* HgCd3Te4 (P-43m): G0W0@r2SCAN (with r2SCAN's spin-orbit coupling added) calculated Eg^dir (G0W0+SOC) 0.97 eV, calculated difference between the direct and fundamental band gaps (G0W0+SOC) 0.00 eV